First-principles data

[rev-vdW-DF2] paraelectric SbSI: density ρ = 5.20 g/cm3, energy relative to competing phases = -33 meV per atom; vs expt.: density 5.33 g/cm³ (308 K, X-ray)
[r²SCAN] ScVC2 (space group R-3m): density ρ = 4.77 g/cm3, energy relative to competing phases = 81 meV per atom, cohesive energy of the solid = 6.55 eV atom⁻¹, DOS at the Fermi level = 0.18 per eV per atom
[GGA-PBE] alpha-Cs3Sb2Cl9 (space group P-3m1): density ρ = 3.16 g/cm3, energy relative to competing phases = -73 meV per atom, cohesive energy of the solid = 2.93 eV atom⁻¹
[r²SCAN] Ag5Fe3Al2Se10 (space group Pm): density ρ = 5.30 g/cm3, energy relative to competing phases = 20 meV per atom, cohesive energy of the solid = 3.51 eV atom⁻¹
[r2SCAN+U] CaFeMo2O8 (space group P2): density ρ = 4.78 g/cm3
[r²SCAN] GdZr4C4N (space group P4/nmm): density ρ = 7.18 g/cm3, energy relative to competing phases = 34 meV per atom, cohesive energy of the solid = 7.33 eV atom⁻¹, DOS at the Fermi level = 0.12 per eV per atom
[r²SCAN] Mn2SiO4 (space group P-42m): density ρ = 3.67 g/cm3, energy relative to competing phases = 70 meV per atom, cohesive energy of the solid = 5.56 eV atom⁻¹; vs expt.: Mn2SiO4 (orthorhombic, Pnma): density 4.11 g/cm³ (298 K)
[r²SCAN] Li2RhO3 (space group C2/m): density ρ = 5.16 g/cm3, energy relative to competing phases = -11 meV per atom, cohesive energy of the solid = 4.44 eV atom⁻¹, DOS at the Fermi level = 0.35 per eV per atom